Ca2Na2SeTeF2 [P4mm]
functional: SevenNet-0 (machine-learned potential)
GH: 7.46 GPa
E_VRH: 21.14 GPa
c11: 71.57 GPa
c12: 29.17 GPa
c13: 30.36 GPa
c33: 60.05 GPa

ScAgAu [I4mm]
functional: PET-OMat-S (machine-learned potential)
bulk elastic modulus: 101 GPa

rhombohedral Cs₃AuC₄N₄ [No. 161]
functional: hybrid DFT (HSE06)
bulk elastic modulus: 11 GPa

tetragonal Cu₂GaAlSe₄ [No. 82], strained +5.4% in shear between [110] and [001]
functional: DFT (r2SCAN)
E_strain: 8.624 meV atom⁻¹
shear stress σs: 2.351 GPa